Calculated properties

Compound, Symmetry, Case, Theory, Remark, Result
CdPbO3(10-11) slab, #148, 9.3 Å film, LAK, -, electron affinity (EA) 6.0 eV
Cu2SiSeTe2(010) slab, #36, 10.5 Å film, r2SCAN, -, E_surf 0.2 J m⁻²
Ti2Ge(101) slab, #140, 3.9 Å film, MACE-MPA-0 (machine-learned potential), -, E_surf 1.7 J m⁻²
Ba5Sr4Ca4, #2, "magnesium replacing strontium, 1 in 8", vdW-DF2, doubtful: it includes the strain energy of another functional's geometry, substitutional energy 0.0 eV
VNbO4(001) slab, #13, 5.0 Å film, v2-sregTM, -, electron affinity (EA) 4.5 eV
K2Li4LuScSb4, #12, -, PET-OMat-S (machine-learned potential), -, B0 26 GPa
Hg3ZrSe2Br6(001) slab, #14, 6.8 Å film, PBEsol, -, computed Eg^dir 1.470 eV
NbO2I, -, "bromine replacing iodine in a sheet, 25% Br", HSEsol, doubtful, electron affinity (EA) 4.7 eV